Calculated properties

Calculations on a C atom (bonded to H, N and 2 C; C-N 1.44 Å, C-C 1.52 Å) of intact adsorbed SiH3(NiPr2) on clean (0001) surface of ruthenium (coverage 0.99 per nm²) with r²SCAN ΔSCF on r²SCAN+rVV10 geometries (remark: not checked against measurements; at best metastable, as a reacted form is lower) yield a core-level C 1s binding-energy shift (relative to C bonded to H, N and 2 C in gaseous SiH3(NiPr2), after adding the adsorbate-free surface's work function) of -0.92 eV, an initial-state part of the C 1s shift (relative to C bonded to H, N and 2 C in gaseous SiH3(NiPr2), after adding the adsorbate-free surface's work function) of 1.75 eV and a final-state (screening) part of the C 1s shift (relative to C bonded to H, N and 2 C in gaseous SiH3(NiPr2), after adding the adsorbate-free surface's work function) of -2.67 eV.
Calculations on a C atom (bonded to H and 2 C; one of 3 alike) of intact adsorbed MgCp2 on Si(100)-(2×1) with one NH2 and one H coadsorbed on each dimer in a non-alternating arrangement along the row (coverage 0.85 per nm²) with PBEsol ΔSCF on r²SCAN+rVV10 geometries (remark: not checked against measurements; partly dissociated, with a bond stretched by over 18%) yield a core-level C 1s binding-energy shift (relative to C bonded to H, 2 C and Mg in gaseous MgCp2) of -2.82 eV.
Calculations on a C atom (bonded to 3 H and 2 Al) of intact adsorbed Al2Me6 on (101)-oriented α-cristobalite SiO2 with a single-silanol surface concentration of 4.9 × 10¹⁴ cm⁻² (coverage 0.61 per nm²) with PBEsol ΔSCF on r²SCAN+rVV10 geometries (remark: not checked against measurements; partly dissociated, with a bond stretched by over 18%) yield a core-level C 1s binding-energy shift (relative to C bonded to 3 H and 2 Al in gaseous Al2Me6) of -0.81 eV.
With RPBE ΔSCF on r²SCAN+rVV10 geometries, we obtain for a C atom (bonded to H and 2 C, and to Si of the surface; one of 2 alike) of intact adsorbed NiCp2 on clean NiSi(010) surface (indexed in Pnma with b as the shortest axis) (coverage 0.89 per nm²) (remark: not checked against measurements; the thin slab distorts; the surface is metastable, as it has a lower form; partly dissociated, with a bond stretched by over 18%) a core-level C 1s binding-energy shift (relative to C bonded to 4 H in gaseous CH4, after adding the adsorbate-free surface's work function) of -2.32 eV.
Calculations on a C atom (in CH3O; bonded to 3 H and O) of reacted Si(nPr)(OMe)3 (split into C5H13O2Si (on Mo) and CH3O (on Mo)) on clean (110) surface of molybdenum (coverage 0.65 per nm²) with r²SCAN ΔSCF on r²SCAN+rVV10 geometries (remark: not checked against measurements; other products may be lower) yield a core-level C 1s binding-energy shift (relative to C bonded to 3 H and O in gaseous Si(nPr)(OMe)3, after adding the adsorbate-free surface's work function) of -1.30 eV, an initial-state part of the C 1s shift (relative to C bonded to 3 H and O in gaseous Si(nPr)(OMe)3, after adding the adsorbate-free surface's work function) of 1.30 eV and a final-state (screening) part of the C 1s shift (relative to C bonded to 3 H and O in gaseous Si(nPr)(OMe)3, after adding the adsorbate-free surface's work function) of -2.60 eV.
Calculations on a C atom (bonded to 3 H and C) of intact adsorbed MeCHO on bare W(110) (coverage 0.88 per nm²) with RPBE ΔSCF on r²SCAN+rVV10 geometries (remark: not checked against measurements) yield a core-level C 1s binding-energy shift (relative to C bonded to 3 H and C in gaseous MeCHO, after adding the adsorbate-free surface's work function) of -1.94 eV.
Calculations on interstitial F in 4H-SiC [P63mc] (4H polytype, charge +1, atom: C with 1 F at 1.50 Å and 3 Si at 1.86 to 1.88 Å, 1.5 Å from the defect) with HSE06 ΔSCF on r²SCAN geometries (remark: such values missed their lab check) yield a core-level C 1s binding-energy shift (relative to the same site in the perfect crystal) of 2.71 eV and a core-level C 1s binding-energy shift (relative to the mean over C's sites in the perfect crystal) of 2.73 eV.
Calculations on substitutional Ga (Ga(C)) in cubic diamond (C) (charge -1, atom: C with 3 C at 1.50 Å and 1 Ga at 1.78 Å, 1.8 Å from the defect) with r²SCAN ΔSCF (remark: such values missed their lab check) yield a core-level C 1s binding-energy shift (relative to the perfect crystal) of -2.78 eV, an initial-state part of the C 1s shift (relative to the perfect crystal) of -2.78 eV and a final-state (screening) part of the C 1s shift (relative to the perfect crystal) of 0.00 eV.
Calculations on a C atom (bonded to 2 H, O and C) of intact adsorbed EtOH on clean (111) surface of copper (coverage 1.14 per nm²) with r²SCAN ΔSCF on r²SCAN+rVV10 geometries (remark: not checked against measurements; the hole is probably overscreened in this small cell) yield a core-level C 1s binding-energy shift (relative to C bonded to 2 H, O and C in gaseous EtOH, after adding the adsorbate-free surface's work function) of -0.86 eV and a final-state (screening) part of the C 1s shift (relative to C bonded to 2 H, O and C in gaseous EtOH, after adding the adsorbate-free surface's work function) of -2.26 eV.
Calculations on C on O's site in alpha-Al2O3 [R-3c] (charge -2, atom: C with 5 Al at 1.88 to 2.00 Å, part of the defect) with PBEsol ΔSCF on r²SCAN geometries (remark: such values missed their lab check; less sure, as charge may have moved towards the hole) yield a core-level C 1s binding-energy shift (relative to C on Al's site at charge +1) of -11.97 eV.
With PBEsol ΔSCF on r²SCAN+rVV10 geometries, we obtain for a C atom (in CH3; bonded to 3 H, and to Si of the surface) of reacted AlMe3 (split into C2H6Al (on Ge and Si) and CH3 (on Si)) on p(2×2) asymmetric-dimer phase of clean Si0.5Ge0.5(100) (coverage 0.82 per nm²) (remark: not checked against measurements; one random arrangement of the alloy; other products may be lower) a core-level C 1s binding-energy shift (relative to C bonded to 3 H and Al in gaseous AlMe3) of -0.71 eV.
Calculations on a C atom (bonded to 3 H and Al) of intact adsorbed AlMeCl2 on clean NiAl(110) slab (coverage 1.08 per nm²) with PBEsol ΔSCF on r²SCAN+rVV10 geometries (remark: not checked against measurements) yield a core-level C 1s binding-energy shift (relative to C bonded to 3 H and Al in gaseous AlMeCl2, after adding the adsorbate-free surface's work function) of -2.47 eV.
Calculations on a C atom (bonded to 2 H and O, and to Si of the surface) of intact adsorbed HCHO on uncovered (111) face of CoSi2 with a terminal silicon–cobalt–silicon trilayer (coverage 0.91 per nm²) with r²SCAN ΔSCF on r²SCAN+rVV10 geometries (remark: not checked against measurements) yield a core-level C 1s binding-energy shift (relative to C bonded to 2 H and O in gaseous HCHO, after adding the adsorbate-free surface's work function) of -4.35 eV, an initial-state part of the C 1s shift (relative to C bonded to 2 H and O in gaseous HCHO, after adding the adsorbate-free surface's work function) of -0.09 eV and a final-state (screening) part of the C 1s shift (relative to C bonded to 2 H and O in gaseous HCHO, after adding the adsorbate-free surface's work function) of -4.26 eV.
With RPBE ΔSCF on r²SCAN+rVV10 geometries, we obtain for a C atom (in C5H9O2; bonded to 4 C) of reacted tBuCOOH (split into C5H9O2 (on Ti) and H (on Ti)) on bare TiN(100) (coverage 0.86 per nm²) (remark: not checked against measurements; other products may be lower; the hole is probably overscreened in this small cell; a charge-transfer final state, so the main line may lie higher) a core-level C 1s binding-energy shift (relative to C bonded to 4 C in gaseous tBuCOOH, after adding the adsorbate-free surface's work function) of -2.35 eV.
With r²SCAN ΔSCF on r²SCAN+rVV10 geometries, we obtain for a C atom (in C4H10O3P; bonded to 2 H, C and P) of reacted BuPO3H2 (split into C4H10O3P (on Hf) and H (on O)) on hydroxyl-covered monoclinic HfO2(-111) with OH densities of 2.3 nm⁻² (terminal) and 2.3 nm⁻² (bridging) (coverage 0.76 per nm²) (remark: not checked against measurements; other products may be lower) a core-level C 1s binding-energy shift (relative to C bonded to 2 H, C and P in gaseous BuPO3H2) of -0.59 eV, an initial-state part of the C 1s shift (relative to C bonded to 2 H, C and P in gaseous BuPO3H2) of 0.38 eV and a final-state (screening) part of the C 1s shift (relative to C bonded to 2 H, C and P in gaseous BuPO3H2) of -0.97 eV.
With HSE06 ΔSCF on r²SCAN+rVV10 geometries, we obtain for a C atom (in C3H9Si; bonded to 3 H and Si; one of 3 alike) of reacted SiMe3Cl (split into C3H9Si (on O) and Cl (on In)) on In2O3(111) (bixbyite, clean surface) (coverage 0.56 per nm²) (remark: not checked against measurements; other products may be lower) a core-level C 1s binding-energy shift (relative to C bonded to 3 H and Si in gaseous SiMe3Cl) of -1.42 eV.
Calculations on a C atom (in C6H18HfN3; bonded to 3 H and N; one of 6 alike) of the adsorbed product of the step O-H* + Hf(NMe2)4 → O-Hf(NMe2)3* + HNMe2 on (0001) face of beta-Si3N4 bearing 6.0 OH and 6.0 NH species per square nanometre (coverage 0.67 per nm²) with HSE06 ΔSCF on r²SCAN+rVV10 geometries (remark: not checked against measurements; the surface is metastable, as it has a lower form; the product may have lower forms) yield a core-level C 1s binding-energy shift (relative to C bonded to 3 H and N in gaseous Hf(NMe2)4) of 0.06 eV.
With PBEsol ΔSCF on r²SCAN+rVV10 geometries, we obtain for a C atom (in C2H6N; bonded to 3 H and N; one of 2 alike) of reacted Ta(NMe2)5 (split into C8H24N4Ta (on Rh) and C2H6N (on Rh)) on clean (111) surface of rhodium (coverage 1.01 per nm²) (remark: not checked against measurements; other products may be lower) a core-level C 1s binding-energy shift (relative to C bonded to 3 H and N in gaseous Ta(NMe2)5, after adding the adsorbate-free surface's work function) of -0.16 eV.
With RPBE ΔSCF on r²SCAN+rVV10 geometries, we obtain for a C atom (bonded to 3 F and C; one of 2 alike) of intact adsorbed hexafluoroacetylacetone (enol) on (2×2)-O_fcc/Ir(111) at θ_O = 0.25 (coverage 0.98 per nm²) (remark: not checked against measurements; a bond of the surface opens) a core-level C 1s binding-energy shift (relative to C bonded to 3 F and C in gaseous Hhfac, 1.34, 1.34, 1.34 and 1.52 Å from its heavy neighbours, after adding the adsorbate-free surface's work function) of -1.94 eV.
With r²SCAN ΔSCF on r²SCAN+rVV10 geometries, we obtain for a C atom (bonded to 3 H and N, and to Zr of the surface) of intact adsorbed HfCp(NMe2)3 on bare (-111) surface of monoclinic ZrO2 (coverage 0.75 per nm²) (remark: not checked against measurements) a core-level C 1s binding-energy shift (relative to C bonded to 3 H and N in gaseous HfCp(NMe2)3) of 0.11 eV, an initial-state part of the C 1s shift (relative to C bonded to 3 H and N in gaseous HfCp(NMe2)3) of 1.48 eV and a final-state (screening) part of the C 1s shift (relative to C bonded to 3 H and N in gaseous HfCp(NMe2)3) of -1.37 eV.
With RPBE ΔSCF on r²SCAN+rVV10 geometries, we obtain for a C atom (bonded to 3 F, and to Ru of the surface) of intact adsorbed CF3 on clean RuAl(110) slab (coverage 1.00 per nm²) (remark: not checked against measurements; at best metastable, as a reacted form is lower) a core-level C 1s binding-energy shift (relative to C bonded to 4 H in gaseous CH4, after adding the adsorbate-free surface's work function) of 2.84 eV.
Calculations on interstitial C (C(i)) in wurtzite AlN (charge +2, atom: C with 1 N at 1.19 Å and 1 Al at 1.92 Å, part of the defect) with r²SCAN ΔSCF (remark: such values missed their lab check) yield a core-level C 1s binding-energy shift (relative to C on N's site at charge -1) of 7.93 eV, an initial-state part of the C 1s shift (relative to C on N's site at charge -1) of 7.85 eV and a final-state (screening) part of the C 1s shift (relative to C on N's site at charge -1) of 0.08 eV.
With HSE06 ΔSCF on r²SCAN+rVV10 geometries, we obtain for a C atom (in C2H5Zn; bonded to 2 H, C and Zn) of reacted ZnEt2 (split into C2H5Zn (on Ge) and C2H5 (on Ge)) on clean (100) surface of germanium with p(2×2) ordering of buckled dimers (coverage 0.78 per nm²) (remark: not checked against measurements; other products may be lower) a core-level C 1s binding-energy shift (relative to C bonded to 2 H, C and Zn in gaseous ZnEt2) of -1.19 eV.
With PBEsol ΔSCF on HSE06 geometries, we obtain for a C atom (bonded to 1 C at 1.64 Å and 3 Si at 1.92 to 1.94 Å; 2.1 Å from the defect's centre; 1.3 Å into the 4H-SiC from the interface at the Si face (0001) of 4H-SiC) at a C dangling bond (backed by three C, a C on a Si site of the top layer) with added Cl (charge 0; at the interface at the Si face (0001) of 4H-SiC) in a stack of SiO2 on the {0001} faces of 4H-SiC (structural model 4) (remark: atoms' shifts narrowly missed their lab check; one small model of the interface) a core-level C 1s binding-energy shift (relative to the mean line inside the 4H-SiC without the defect) of 0.73 eV, an initial-state part of the C 1s shift (relative to the mean line inside the 4H-SiC without the defect) of 0.66 eV and a final-state (screening) part of the C 1s shift (relative to the mean line inside the 4H-SiC without the defect) of 0.07 eV.